Relaxed structures from a DFT study of interstitial H near the interface of GeO2 on Ge(110)

They can include metastable forms and reference structures, such as a clean host or a free molecule. Learned potentials proposed many of the starting structures, and made any amorphous part.

A periodic cell (Ge127H5O71, charge -1), relaxed in r2SCAN:
203
Lattice="11.3532 0 0 0 12.0419 0 -0.2367 0.3268 27.2834" pbc="T T T"
H 4.124 4.952 0.067
Ge 2.99 5.892 0.585
Ge 2.717 2.079 0.698
Ge 8.49 6.13 0.734
Ge 2.619 9.958 0.841
Ge 8.388 10.091 0.812
Ge 1.354 0.056 0.859
Ge 7.081 0.102 0.928
Ge 7.283 3.975 0.876
Ge 1.319 4.097 0.877
Ge 8.658 1.933 0.983
Ge 1.308 7.889 1.006
Ge 7.039 8.082 1.049
Ge 4.245 2.118 2.69
Ge 5.575 0.062 2.841
Ge 5.712 4.109 2.815
Ge 4.2 6.096 2.798
Ge 9.881 6.112 2.831
Ge 4.163 10.089 2.816
Ge 9.841 10.103 2.829
Ge -0.02 4.126 2.923
Ge -0.002 12.065 2.911
Ge 10.014 2.068 2.974
Ge 5.614 8.094 3.015
Ge 11.285 8.117 2.99
Ge 7.022 0.073 4.838
Ge 2.821 2.095 4.751
Ge 8.472 2.07 4.879
Ge 1.415 4.109 4.894
Ge 7.052 4.076 4.867
Ge 2.833 6.107 4.858
Ge 8.457 6.089 4.854
Ge 1.38 8.092 4.945
Ge 2.818 10.084 4.872
Ge 8.458 10.123 4.858
Ge 1.428 12.095 4.887
Ge 7.055 8.106 4.977
Ge 5.628 0.082 6.849
Ge 4.205 2.087 6.805
Ge 9.904 2.08 6.871
Ge -0.031 4.093 6.881
Ge 5.638 4.088 6.869
Ge 4.229 6.1 6.881
Ge 9.891 6.09 6.871
Ge -0.049 8.099 6.917
Ge 4.229 10.099 6.877
Ge 9.893 10.113 6.855
Ge -0.028 12.118 6.872
Ge 5.649 8.1 6.978
Ge 2.777 2.088 8.82
Ge 7.071 12.124 8.832
Ge 8.493 2.087 8.87
Ge 1.372 4.108 8.896
Ge 7.068 4.088 8.87
Ge 2.804 6.103 8.881
Ge 8.494 6.094 8.91
Ge 1.367 8.091 8.91
Ge 2.786 10.103 8.862
Ge 8.481 10.108 8.87
Ge 1.369 12.114 8.884
Ge 7.071 8.092 8.98
Ge 4.211 2.084 10.808
Ge 5.625 4.09 10.85
Ge 4.241 10.094 10.83
Ge 5.63 12.116 10.801
Ge 9.915 2.117 10.87
Ge -0.035 4.123 10.916
Ge 4.212 6.09 10.896
Ge -0.023 8.103 10.93
Ge 9.899 10.091 10.869
Ge -0.052 12.115 10.894
Ge 9.861 6.11 10.973
Ge 5.643 8.093 11.001
Ge 7.153 12.124 12.705
Ge 2.785 2.062 12.802
Ge 8.46 2.126 12.828
Ge 1.364 4.07 12.936
Ge 6.942 4.091 12.906
Ge 2.806 6.087 12.913
Ge 1.461 8.131 12.901
Ge 2.916 10.135 12.861
Ge 8.489 10.073 12.867
Ge 1.417 12.073 12.857
Ge 8.373 6.103 12.989
Ge 6.982 8.141 13.105
Ge 5.863 0.254 14.713
Ge 9.854 1.94 14.823
Ge 4.191 2.027 14.795
Ge -0.038 8.061 14.828
Ge -0.058 12.006 14.808
Ge 11.19 4 14.893
Ge 5.453 4.128 14.908
Ge 9.897 6.074 14.925
Ge 9.892 10.032 14.854
Ge 4.364 10.365 14.867
Ge 4.147 6.228 14.982
Ge 5.518 8.245 15.217
O 7.013 0.365 16.114
O 3.076 1.634 16.136
O 6.76 3.935 16.112
H 9.001 10.015 16.097
O 3.104 10.693 16.069
O 0.83 4.064 16.376
O 3.001 6.202 16.35
O 0.79 8.123 16.407
O 0.76 11.963 16.391
O 9.081 6.36 16.5
Ge 8.459 1.233 16.693
Ge 2.457 12.158 16.756
O 6.132 8.137 16.902
H 6.315 11.426 17.233
Ge 2.025 7.295 17.295
O 5.597 10.873 17.61
O 11.11 1.925 17.79
Ge 6.911 3.694 17.835
O 9.213 12.049 17.752
Ge 0.235 3.579 17.946
O 8.013 2.363 17.969
O 2.928 8.571 18.06
Ge 9.139 5.829 18.162
Ge 6.093 9.328 18.218
O 2.748 0.231 18.463
O 10.25 4.54 18.492
O 7.556 5.154 18.535
O 1.293 6.328 18.55
O 5.418 3.198 18.595
Ge 10.414 0.69 18.829
O 7.717 9.312 18.874
O 1.543 3.6 19.085
O 9.481 7.142 19.273
O 0.162 11.492 19.366
O 3.823 5.287 19.474
Ge 2.08 5.171 19.614
O 5.074 9.06 19.612
Ge 3.355 8.887 19.727
Ge 1.831 11.721 19.842
Ge 4.789 3.945 20.046
Ge 8.261 8.139 20.044
O 9.895 1.566 20.227
O 6.912 7.106 20.429
O 2.463 10.21 20.421
O 3.058 7.597 20.844
O 3.665 3.063 21.024
O 6.177 4.358 21.011
O 1.917 0.847 21.129
O 1.452 5.415 21.217
O 7.447 0.774 21.35
O 8.765 8.974 21.503
Ge 6.682 5.897 21.641
O 4.633 0.466 21.655
Ge 8.947 1.606 21.664
Ge 3.315 1.582 21.872
Ge 1.873 6.945 21.94
O 8.721 3.285 21.989
O 0.425 7.917 22.078
O 6.26 10.377 22.181
Ge 6.188 12.125 22.349
O 5.322 6.482 22.579
O 8.107 5.765 22.658
Ge 7.68 9.534 22.786
O -0.183 10.584 22.858
O 9.876 1.063 23.035
Ge 8.659 4.275 23.413
Ge 0.104 8.974 23.433
O 2.843 1.88 23.523
O 2.611 6.575 23.473
O 8.446 10.788 23.704
O 7.21 8.232 23.821
Ge 10.009 11.541 23.76
O 6.314 0.728 23.968
Ge 5.717 7.35 24.033
O 10.224 4.499 24.147
O 4.569 3.86 24.348
O 10.071 8.455 24.405
O 4.457 8.47 24.503
O 1.499 8.934 24.501
O 7.45 3.736 24.557
Ge 3.06 3.078 24.789
O 1.77 4.271 24.827
Ge 1.977 7.284 24.933
H 3.938 12.232 25.042
O 0.221 2.144 25.215
Ge 5.973 4.424 25.214
Ge 0.086 3.902 25.258
O 6.066 6.168 25.265
O 0.431 6.483 25.341
O 10.492 11.635 25.42
Ge 5.406 12.132 25.352
O 5.951 10.476 25.645
Ge 10.436 7.514 25.856
Ge 4.704 9.292 26.048
O 3.237 2.287 26.342
O 2.984 7.275 26.322
Ge 10.874 1.023 26.388
O 9.064 6.597 26.405
O 3.388 10.279 26.629
O 5.918 0.959 26.774
O 9.357 1.837 26.798
H 9.026 10.37 26.848
O 5.852 3.955 26.876
O 11.106 4.334 26.932
O 11.02 8.528 27.148
O 5.416 8.218 27.208

A periodic cell (Ge127H5O71, charge -1), relaxed in r2SCAN:
203
Lattice="11.3532 0 0 0 12.0419 0 -0.2367 0.3268 27.2834" pbc="T T T"
H 4.069 3.737 0.25
Ge 3.101 2.55 0.579
Ge 8.472 6.133 0.763
Ge 2.545 6.193 0.791
Ge 8.371 10.136 0.812
Ge 2.606 10.175 0.791
Ge 7.024 0.126 0.94
Ge 1.52 0.38 0.851
Ge 7.302 3.965 0.873
Ge 1.241 4.088 0.915
Ge 8.651 1.917 0.991
Ge 1.186 8.206 1.042
Ge 7.056 8.109 1.058
Ge 4.208 6.096 2.708
Ge 0.055 0.041 2.841
Ge 4.218 2.124 2.771
Ge 5.707 4.091 2.8
Ge 9.862 6.118 2.849
Ge 4.127 10.101 2.8
Ge 9.818 10.173 2.834
Ge 5.544 0.072 2.869
Ge 9.997 2.034 2.988
Ge 11.277 4.113 2.956
Ge 5.592 8.116 2.99
Ge 11.212 8.158 3.039
Ge 2.796 2.087 4.797
Ge 2.821 6.1 4.79
Ge 6.997 0.087 4.856
Ge 8.443 2.083 4.875
Ge 1.396 4.105 4.896
Ge 7.043 4.114 4.854
Ge 8.446 6.12 4.87
Ge 1.381 8.102 4.935
Ge 2.801 10.103 4.868
Ge 8.435 10.148 4.86
Ge 1.393 12.099 4.88
Ge 7.029 8.125 4.966
Ge 4.189 2.098 6.83
Ge 4.215 6.108 6.837
Ge -0.051 0.084 6.866
Ge 5.608 0.093 6.862
Ge 9.886 2.094 6.862
Ge -0.046 4.108 6.883
Ge 5.628 4.097 6.856
Ge 9.883 6.108 6.88
Ge -0.05 8.108 6.914
Ge 4.213 10.108 6.872
Ge 9.88 10.117 6.851
Ge 5.631 8.11 6.97
Ge 2.766 2.098 8.837
Ge 7.065 12.13 8.83
Ge 8.483 2.098 8.863
Ge 1.36 4.117 8.896
Ge 7.058 4.098 8.859
Ge 2.793 6.11 8.852
Ge 8.484 6.104 8.913
Ge 1.362 8.1 8.907
Ge 2.774 10.114 8.857
Ge 8.471 10.11 8.867
Ge 1.355 12.124 8.877
Ge 7.058 8.097 8.972
Ge 4.206 2.089 10.816
Ge 5.619 4.096 10.839
Ge 4.238 10.1 10.818
Ge 5.627 12.122 10.799
Ge 9.909 2.125 10.859
Ge -0.043 4.132 10.916
Ge 4.205 6.094 10.872
Ge -0.028 8.108 10.929
Ge 9.893 10.094 10.864
Ge -0.061 12.121 10.888
Ge 9.854 6.117 10.974
Ge 5.635 8.097 10.992
Ge 7.155 12.126 12.697
Ge 2.781 2.069 12.807
Ge 8.457 2.131 12.816
Ge 2.917 10.138 12.847
Ge 1.417 12.076 12.846
Ge 1.362 4.078 12.931
Ge 6.939 4.096 12.894
Ge 2.805 6.093 12.896
Ge 1.461 8.137 12.897
Ge 8.486 10.07 12.863
Ge 8.372 6.107 12.991
Ge 6.976 8.139 13.099
Ge 5.86 0.254 14.699
Ge 9.863 1.947 14.802
Ge 4.19 2.025 14.796
Ge -0.026 8.067 14.837
Ge 9.892 10.03 14.848
Ge 4.37 10.357 14.849
Ge -0.059 12.004 14.793
Ge 11.194 4.009 14.889
Ge 5.454 4.128 14.895
Ge 9.902 6.084 14.927
Ge 4.143 6.223 14.972
Ge 5.517 8.239 15.214
O 3.102 10.666 16.048
O 7.015 0.374 16.095
O 3.08 1.616 16.138
O 6.784 3.96 16.08
H 9.001 10.017 16.091
O 2.984 6.186 16.328
O 0.834 4.071 16.372
O 0.804 8.128 16.419
O 0.762 11.945 16.375
O 9.099 6.379 16.505
Ge 8.468 1.235 16.663
Ge 2.461 12.132 16.736
O 6.127 8.135 16.902
H 6.33 11.429 17.208
Ge 2.033 7.279 17.298
O 5.608 10.875 17.579
O 9.223 12.045 17.711
O 11.134 1.917 17.762
Ge 6.936 3.704 17.8
O 8.034 2.371 17.937
Ge 0.238 3.575 17.939
O 2.975 8.517 18.078
Ge 9.15 5.835 18.163
Ge 6.098 9.337 18.209
O 2.762 12.211 18.442
O 5.437 3.208 18.547
O 10.252 4.537 18.483
O 7.566 5.157 18.523
O 1.298 6.325 18.564
Ge 10.428 0.675 18.789
O 7.725 9.316 18.862
O 1.538 3.596 19.088
O 9.479 7.14 19.286
O 0.156 11.462 19.333
O 3.834 5.29 19.439
Ge 2.094 5.16 19.613
O 5.089 9.109 19.618
Ge 3.382 8.857 19.747
Ge 1.827 11.67 19.81
Ge 4.809 3.947 19.999
Ge 8.251 8.142 20.041
O 9.893 1.561 20.169
O 6.886 7.117 20.405
O 2.433 10.156 20.409
O 3.676 3.038 20.936
O 3.16 7.591 20.913
O 6.177 4.359 20.994
O 1.934 0.812 21.075
O 1.523 5.403 21.237
O 7.477 0.817 21.375
O 8.761 8.961 21.504
O 4.667 0.468 21.649
Ge 6.681 5.902 21.617
Ge 9.019 1.583 21.654
Ge 3.327 1.568 21.799
O 8.878 3.274 21.98
Ge 1.979 6.905 21.995
O 0.555 7.896 22.172
O 6.303 10.408 22.217
Ge 6.221 12.157 22.363
O 8.134 5.77 22.588
O 5.343 6.476 22.594
Ge 7.713 9.539 22.807
O 9.998 0.957 22.943
O -0.022 10.519 22.997
O 2.807 1.903 23.418
Ge 8.688 4.293 23.367
O 2.674 6.473 23.536
Ge 0.23 8.903 23.561
O 8.54 10.746 23.729
O 7.205 8.252 23.849
Ge 10.108 11.498 23.791
O 6.339 0.756 23.986
Ge 5.738 7.328 24.058
O 10.191 4.615 24.19
O 7.417 3.695 24.407
O 4.546 3.85 24.357
O 10.133 8.361 24.417
O 4.431 8.373 24.592
Ge 3.023 3.046 24.722
O 1.57 8.755 24.703
O 1.738 4.255 24.809
Ge 2.042 7.073 25.044
H 3.926 12.205 24.959
O 0.057 2.165 25.101
Ge 5.995 4.39 25.162
Ge 0.05 3.91 25.252
O 6.129 6.129 25.256
Ge 5.382 12.15 25.33
O 0.448 6.399 25.508
O 10.543 11.639 25.46
O 5.966 10.496 25.589
Ge 10.44 7.468 25.901
Ge 4.75 9.32 26.049
O 3.013 2.102 26.193
Ge 10.9 1.067 26.396
O 9.063 6.564 26.443
O 3.064 6.782 26.422
O 3.377 10.232 26.601
O 5.787 0.933 26.812
O 9.315 1.767 26.813
O 5.964 3.893 26.814
H 9.001 10.434 26.845
O 11.063 4.233 26.955
O 5.448 8.235 27.199
O 10.916 8.576 27.164

A periodic cell (Ge127H5O71, charge -1), relaxed in r2SCAN:
203
Lattice="11.3532 0 0 0 12.0419 0 -0.2367 0.3268 27.2834" pbc="T T T"
Ge 2.79 2.046 0.632
Ge 8.492 6.117 0.726
Ge 1.315 0.122 0.843
Ge 1.364 4.04 0.759
Ge 7.274 3.971 0.842
Ge 2.602 6.184 0.75
Ge 2.649 10.072 0.808
Ge 8.395 10.129 0.792
Ge 7.052 0.115 0.908
Ge 8.639 1.927 0.974
Ge 7.086 8.105 1.026
Ge 1.175 8.142 1.065
Ge 4.244 2.108 2.676
Ge 4.231 6.098 2.695
Ge 5.575 0.063 2.835
Ge 0.02 4.115 2.846
Ge 5.715 4.09 2.779
Ge 9.886 6.087 2.809
Ge 4.163 10.092 2.811
Ge 9.799 10.143 2.839
Ge -0.013 12.071 2.906
Ge 10.01 2.081 2.95
Ge 5.632 8.107 2.97
Ge 11.205 8.142 3.055
Ge 2.823 2.096 4.735
Ge 7.018 0.088 4.834
Ge 2.84 6.095 4.778
Ge 8.465 6.09 4.839
Ge 1.422 0.061 4.876
Ge 8.467 2.091 4.857
Ge 1.412 4.104 4.851
Ge 7.036 4.095 4.85
Ge 1.39 8.091 4.936
Ge 2.812 10.091 4.862
Ge 8.435 10.135 4.866
Ge 7.048 8.101 4.957
Ge 5.625 0.095 6.844
Ge 4.198 2.094 6.797
Ge 4.223 6.105 6.835
Ge 9.893 10.114 6.847
Ge -0.034 0.083 6.861
Ge 9.898 2.091 6.853
Ge -0.029 4.101 6.853
Ge 5.634 4.093 6.858
Ge 9.889 6.095 6.861
Ge -0.044 8.099 6.912
Ge 4.231 10.105 6.865
Ge 5.647 8.101 6.961
Ge 2.775 2.094 8.814
Ge 2.801 6.108 8.85
Ge 7.073 12.129 8.823
Ge 8.494 2.095 8.86
Ge 1.369 4.114 8.875
Ge 7.065 4.094 8.86
Ge 8.494 6.099 8.902
Ge 1.369 8.098 8.908
Ge 2.787 10.111 8.856
Ge 8.482 10.11 8.865
Ge 1.364 12.12 8.878
Ge 7.068 8.095 8.967
Ge 4.21 2.089 10.804
Ge 5.626 4.094 10.841
Ge 4.242 10.103 10.829
Ge 5.634 12.123 10.796
Ge 9.913 2.123 10.864
Ge -0.034 4.128 10.902
Ge 4.212 6.094 10.874
Ge -0.021 8.111 10.931
Ge 9.897 10.097 10.869
Ge -0.052 12.121 10.894
Ge 9.862 6.116 10.964
Ge 5.643 8.099 10.992
Ge 7.154 12.132 12.704
Ge 2.789 2.066 12.805
Ge 8.466 2.131 12.831
Ge 1.366 4.076 12.922
Ge 6.94 4.096 12.9
Ge 2.806 6.094 12.898
Ge 1.466 8.141 12.902
Ge 2.924 10.145 12.868
Ge 8.49 10.079 12.87
Ge 1.419 12.078 12.86
Ge 8.374 6.108 12.981
Ge 6.981 8.145 13.101
Ge 5.874 0.26 14.72
Ge 4.189 2.026 14.808
Ge 9.866 1.952 14.83
Ge -0.028 8.072 14.838
Ge -0.047 12.014 14.822
Ge 11.198 4.015 14.885
Ge 5.446 4.132 14.902
Ge 9.9 6.089 14.916
Ge 9.898 10.041 14.857
Ge 4.371 10.375 14.885
Ge 4.137 6.232 14.979
Ge 5.509 8.244 15.215
O 7.053 0.349 16.096
O 3.067 1.627 16.139
O 6.768 3.937 16.087
H 9.006 10.022 16.099
O 3.114 10.696 16.089
O 2.99 6.223 16.342
O 0.856 4.083 16.355
O 0.791 8.128 16.421
O 0.767 11.945 16.404
O 9.065 6.392 16.474
Ge 8.479 1.236 16.701
Ge 2.461 12.155 16.79
O 6.1 8.111 16.904
H 6.351 11.403 17.212
Ge 2.023 7.3 17.319
O 5.614 10.854 17.555
O 11.133 1.944 17.756
Ge 6.902 3.698 17.816
O 9.249 12.069 17.764
Ge 0.247 3.602 17.924
O 8 2.365 17.96
Ge 9.124 5.84 18.132
O 2.925 8.565 18.099
Ge 6.083 9.317 18.21
O 10.23 4.542 18.42
O 2.759 0.243 18.493
O 7.543 5.164 18.503
O 5.401 3.204 18.552
O 1.29 6.324 18.566
Ge 10.444 0.738 18.839
O 7.711 9.291 18.85
O 1.521 3.614 19.095
O 9.471 7.134 19.261
O 3.829 5.293 19.44
O 0.189 11.565 19.429
Ge 2.093 5.17 19.629
O 5.075 9.1 19.616
Ge 3.36 8.9 19.764
Ge 1.867 11.771 19.912
Ge 4.774 3.932 20.019
Ge 8.243 8.122 20.033
O 9.877 1.68 20.177
O 6.895 7.088 20.413
O 2.461 10.222 20.445
O 3.126 7.613 20.903
O 3.634 3.063 20.97
O 6.173 4.347 20.967
O 1.97 0.86 21.219
O 7.509 0.686 21.301
O 1.527 5.407 21.253
O 8.743 8.95 21.491
Ge 8.97 1.573 21.644
Ge 6.654 5.877 21.627
O 4.678 0.546 21.667
Ge 3.347 1.656 21.985
Ge 1.982 6.905 22.01
O 8.635 3.207 22.076
O 0.542 7.876 22.18
O 6.25 10.384 22.204
Ge 6.218 12.143 22.328
O 5.304 6.492 22.563
O 8.056 5.729 22.663
Ge 7.667 9.52 22.777
O 9.973 0.947 22.916
O -0.063 10.519 22.941
Ge 8.668 4.274 23.443
Ge 0.215 8.92 23.534
O 2.965 1.972 23.622
O 2.714 6.537 23.554
O 8.509 10.71 23.703
Ge 10.062 11.479 23.743
O 7.182 8.236 23.833
O 6.45 0.722 23.951
Ge 5.708 7.319 24.038
O 10.251 4.585 24.08
O 4.864 3.591 24.186
O 1.647 4.141 24.4
O 10.146 8.362 24.426
O 4.437 8.42 24.572
O 1.576 8.855 24.661
O 7.637 3.801 24.765
Ge 3.189 3.31 24.909
H 3.986 12.271 24.927
O 0.027 2.044 25.047
Ge 2.087 7.199 25.036
Ge 0.106 3.795 25.076
Ge 6.03 4.377 25.191
O 6.059 6.134 25.253
Ge 5.442 12.194 25.287
O 10.466 11.569 25.431
O 0.54 6.462 25.536
O 5.99 10.53 25.612
Ge 10.485 7.465 25.896
H 3.421 4.461 25.97
Ge 4.774 9.35 26.032
Ge 10.837 1 26.335
O 3.058 2.045 26.251
O 9.127 6.527 26.436
O 3.103 6.994 26.439
O 3.394 10.258 26.601
O 5.891 0.984 26.761
O 9.305 1.739 26.813
O -0.149 4.163 26.806
H 9.051 10.426 26.845
O 5.802 4.005 26.885
O 5.458 8.269 27.198
O 10.923 8.577 27.18

A periodic cell (Ge127H5O71, charge -1), relaxed in r2SCAN:
203
Lattice="11.3532 0 0 0 12.0419 0 -0.2367 0.3268 27.2834" pbc="T T T"
Ge 2.708 2.039 0.717
Ge 8.519 6.146 0.72
Ge 2.672 9.94 0.817
Ge 8.37 10.086 0.812
Ge 7.071 0.105 0.917
Ge 7.265 4.007 0.86
Ge 2.833 5.849 0.88
Ge 1.345 12.045 0.879
Ge 8.63 1.94 0.982
Ge 1.281 4.02 0.998
Ge 7.013 8.076 0.996
Ge 1.352 7.87 1.069
Ge 4.24 2.073 2.704
Ge 5.717 4.06 2.838
Ge 9.883 6.076 2.834
Ge 4.167 10.042 2.821
Ge 9.824 10.065 2.834
Ge 5.573 12.061 2.841
Ge 4.176 6.006 2.907
Ge 11.323 12.033 2.923
Ge 9.942 2.012 3.011
Ge 11.265 4.039 2.988
Ge 5.592 8.025 2.982
Ge 11.28 8.088 3.003
Ge 2.811 2.054 4.764
Ge 8.432 2.01 4.921
Ge 7.049 4.037 4.889
Ge 1.396 4.059 4.92
Ge 2.829 6.047 4.943
Ge 8.45 6.056 4.855
Ge 2.809 10.044 4.872
Ge 8.441 10.075 4.863
Ge 1.414 12.055 4.891
Ge 6.996 12.061 4.856
Ge 1.382 8.045 4.955
Ge 7.031 8.059 4.957
Ge 4.199 2.048 6.816
Ge 9.893 2.035 6.89
Ge -0.046 4.05 6.902
Ge 5.632 4.049 6.89
Ge 4.222 6.057 6.947
Ge 9.885 6.055 6.873
Ge -0.053 8.063 6.924
Ge 4.212 10.055 6.884
Ge 9.882 10.071 6.86
Ge -0.037 12.076 6.88
Ge 5.608 12.076 6.866
Ge 5.639 8.059 6.977
Ge 2.77 2.054 8.827
Ge 7.064 12.087 8.841
Ge 8.487 2.048 8.889
Ge 1.364 4.072 8.911
Ge 7.068 4.052 8.883
Ge 2.793 6.067 8.927
Ge 8.488 6.062 8.911
Ge 1.358 8.056 8.921
Ge 2.776 10.065 8.871
Ge 8.477 10.074 8.879
Ge 1.363 12.078 8.891
Ge 7.066 8.06 8.977
Ge 4.21 2.052 10.81
Ge 4.239 10.064 10.832
Ge 5.626 12.085 10.811
Ge 9.912 2.084 10.883
Ge -0.042 4.092 10.925
Ge 5.622 4.058 10.859
Ge 4.211 6.059 10.925
Ge -0.03 8.076 10.936
Ge 9.897 10.066 10.877
Ge -0.052 12.086 10.904
Ge 9.857 6.081 10.971
Ge 5.641 8.064 11
Ge 7.151 12.102 12.716
Ge 2.79 2.035 12.806
Ge 8.459 2.1 12.839
Ge 1.365 4.039 12.935
Ge 6.942 4.064 12.911
Ge 2.8 6.059 12.931
Ge 1.465 8.109 12.897
Ge 2.923 10.11 12.865
Ge 8.488 10.053 12.873
Ge 1.422 12.045 12.865
Ge 8.367 6.077 12.98
Ge 6.984 8.12 13.099
Ge 5.869 0.241 14.73
Ge 9.856 1.915 14.832
Ge 4.197 2.014 14.798
Ge -0.041 8.041 14.812
Ge -0.056 11.983 14.814
Ge 11.193 3.974 14.882
Ge 5.46 4.114 14.913
Ge 9.904 6.049 14.899
Ge 9.891 10.011 14.858
Ge 4.371 10.351 14.872
Ge 4.153 6.211 14.984
Ge 5.524 8.226 15.206
O 3.092 10.694 16.048
O 7.013 0.36 16.139
O 3.066 1.632 16.129
O 6.773 3.931 16.112
H 9.009 9.995 16.108
O 0.842 4.06 16.358
O 3.031 6.2 16.371
O 0.783 8.097 16.392
O 0.755 11.951 16.402
O 9.088 6.333 16.472
Ge 8.467 1.221 16.711
Ge 2.454 12.154 16.751
O 6.143 8.105 16.889
H 6.298 11.412 17.239
Ge 2.034 7.302 17.282
O 5.58 10.837 17.583
O 11.125 1.927 17.792
Ge 6.935 3.702 17.836
O 9.221 12.055 17.791
Ge 0.262 3.579 17.934
O 8.038 2.372 17.974
O 2.911 8.613 18.023
Ge 9.174 5.829 18.14
Ge 6.103 9.302 18.197
O 2.76 0.234 18.455
O 10.287 4.549 18.491
O 7.593 5.159 18.531
O 1.314 6.328 18.537
O 5.442 3.206 18.598
O 7.736 9.327 18.826
Ge 10.425 0.714 18.853
O 1.589 3.595 19.052
O 9.542 7.172 19.209
O 0.175 11.518 19.394
O 3.853 5.296 19.473
Ge 2.112 5.168 19.589
O 5.084 9.018 19.589
Ge 3.359 8.91 19.686
Ge 1.851 11.745 19.846
Ge 8.334 8.173 19.989
Ge 4.824 3.96 20.051
O 9.93 1.62 20.246
O 7.004 7.126 20.395
O 2.494 10.233 20.415
O 3.011 7.598 20.76
O 3.702 3.091 21.044
O 6.23 4.377 20.988
O 1.948 0.875 21.129
O 1.445 5.404 21.181
O 7.473 0.832 21.337
O 8.851 9.047 21.421
O 4.662 0.488 21.648
Ge 6.744 5.92 21.604
Ge 8.967 1.661 21.675
Ge 3.346 1.603 21.879
Ge 1.833 6.958 21.86
O 8.732 3.329 22.039
O 0.365 7.902 22.019
O 6.322 10.417 22.089
Ge 6.223 12.156 22.332
O 5.361 6.527 22.491
O 8.146 5.795 22.654
Ge 7.738 9.577 22.697
O 11.103 10.627 22.765
O 9.882 1.121 23.06
Ge 0.052 9.021 23.328
O 2.626 6.65 23.384
O 2.878 1.884 23.532
Ge 8.673 4.325 23.459
O 7.328 8.216 23.673
O 8.452 10.814 23.681
Ge 10.004 11.584 23.746
Ge 5.768 7.46 23.903
O 6.359 0.744 23.953
O 10.235 4.535 24.214
O 4.562 3.902 24.349
O 4.659 8.751 24.256
O 1.505 9.077 24.316
O 10.115 8.473 24.407
O 7.446 3.851 24.618
Ge 3.063 3.099 24.79
O 1.758 4.271 24.763
Ge 1.999 7.463 24.778
H 3.983 12.286 25.013
Ge 5.937 4.543 25.207
O 5.977 6.291 25.187
O 0.242 2.138 25.263
Ge 0.11 3.892 25.29
O 0.583 6.599 25.381
O 10.504 11.633 25.402
Ge 5.444 12.17 25.351
O 5.985 10.537 25.712
Ge 10.513 7.556 25.868
O 3.212 7.775 25.984
Ge 4.692 9.325 25.953
Ge 10.876 0.999 26.409
O 3.225 2.331 26.358
O 9.144 6.628 26.409
H 3.4 6.992 26.603
O 3.451 10.392 26.626
O 5.95 1.032 26.76
O 9.378 1.844 26.824
O 5.769 4.143 26.887
O -0.19 4.398 26.946
H 9.024 10.352 26.858
O 5.426 8.253 27.123
O 11.112 8.549 27.167
